Computed values

According to r2SCAN, an In atom (with a share of the trapped electrons; neighbours O at 2.03, 2.14, 2.29 and 2.37 Å; nearest metal In at 2.76 Å; 2.09 Å from the defect) at an O vacancy (charge 0; the missing O was bonded to 2 In and 2 Zn; nearest metals In at 2.1 Å, In at 2.1 Å, Zn at 2.5 Å, Zn at 2.6 Å and Ga at 3.7 Å) in underdense amorphous InGaZnO4 of density 5.24 g/cm³ (remark: such values missed their lab check, which had only other elements; a learned potential made the glass; includes a lasting rearrangement of the glass) has a QCC C_Q for In-115 of -324 MHz and an asymmetry parameter of the nuclear quadrupole interaction of 0.59.